First-principles data

The (011) surface of alpha-Ca(BH4)2 (Fddd) (ending in H over B, 3 H and Ca) was studied in r2SCAN meta-GGA, where its displacement of surface hydrogen atoms away from the middle of the slab equals -0.66 Å.
the B<sub>2</sub>Mg<sub>2</sub>O<sub>5</sub>(10-1) surface (P-1, no. 2) (O termination above Mg) was studied in r2SCAN meta-GGA, where its displacement of surface oxygen atoms away from the middle of the slab equals -0.12 Å.
Within r²SCAN+rVV10, the AgAuCl<sub>4</sub>(112) surface (C2/c, no. 15) (Cl termination above Cl) is found to have a displacement of surface chlorine atoms away from the middle of the slab of 0.14 Å.
Within r2SCAN meta-GGA, the Mg<sub>5</sub>P<sub>4</sub>Sr(10-10) surface (P-3m1, no. 164) (half a plane of SrMg termination above Mg<sub>2</sub>P<sub>2</sub>) is found to have a displacement of surface strontium atoms away from the middle of the slab of -0.07 Å and a displacement of surface magnesium atoms away from the middle of the slab of -0.83 Å.
The (001) surface of SrCu9Sn4 (I4/mcm) (ending in half a plane of Sr over 2 Cu) was studied in r2SCAN meta-GGA, where its displacement of surface strontium atoms away from the middle of the slab equals -0.45 Å.
The (100) surface of Cu2ZnSiSe2S2 (C2) (ending in half a plane of Cu over SeS) was studied in r2SCAN meta-GGA, where its displacement of surface copper atoms away from the middle of the slab equals -1.06 Å.
the BaLaPt<sub>2</sub>Zn<sub>2</sub>(10-10) surface (P-3m1, no. 164) (PtZn termination above BaLa) was studied in r2SCAN meta-GGA, where its displacement of surface platinum atoms away from the middle of the slab equals -0.27 Å and its displacement of surface zinc atoms away from the middle of the slab equals 0.05 Å.
Within r2SCAN meta-GGA, the (0001) surface of D019 Co3Pt (P63/mmc) (ending in Co3Pt over Co3Pt) is found to have a displacement of surface cobalt atoms away from the middle of the slab of -0.07 Å and a displacement of surface platinum atoms away from the middle of the slab of 0.06 Å.
Within r2SCAN meta-GGA, the CaPPt<sub>3</sub>(100) surface (P4/nmm, no. 129) (half a plane of CaPtP termination above 2 Pt) is found to have a displacement of surface phosphorus atoms away from the middle of the slab of -0.05 Å, a displacement of surface calcium atoms away from the middle of the slab of -0.12 Å and a displacement of surface platinum atoms away from the middle of the slab of -0.04 Å.
Within r²SCAN+rVV10, the (0 1 0) surface of C7H3AgN2O6 (P21/c) (top layer O, then ON) is found to have a displacement of surface oxygen atoms away from the middle of the slab of 0.17 Å.
the AgInMg<sub>2</sub>Se<sub>4</sub>(001) surface (I-42m, no. 121) (half a plane of Mg termination above 2 Se) was studied in r²SCAN+rVV10, where its displacement of surface magnesium atoms away from the middle of the slab equals -2.20 Å.
Within r²SCAN+rVV10, the AgBSe<sub>2</sub>(01-1) surface (P-1, no. 2) (Se termination above Ag) is found to have a displacement of surface selenium atoms away from the middle of the slab of 0.05 Å.
Within r2SCAN meta-GGA, the O<sub>4</sub>RuZn(001) surface (P2/c, no. 13) (O termination above O and ZnRu) is found to have a displacement of surface oxygen atoms away from the middle of the slab of 0.49 Å.
the Al<sub>4</sub>AuGe<sub>2</sub>Sr(10-14) surface (R-3m, no. 166) (Al termination above Al and Ge) was studied in r2SCAN meta-GGA, where its displacement of surface aluminum atoms away from the middle of the slab equals -0.28 Å.
the B1 MgO(110) surface (half a plane of MgO termination above MgO) was studied in r2SCAN meta-GGA, where its displacement of surface magnesium atoms away from the middle of the slab equals -0.17 Å and its displacement of surface oxygen atoms away from the middle of the slab equals -0.07 Å.
Within r²SCAN+rVV10, the AgCd<sub>2</sub>InS<sub>4</sub>(010) surface (Cm, no. 8) (AgCd<sub>2</sub>InS<sub>4</sub> termination above AgCd<sub>2</sub>InS<sub>4</sub>) is found to have a displacement of surface silver atoms away from the middle of the slab of -0.61 Å and a displacement of surface indium atoms away from the middle of the slab of -0.55 Å.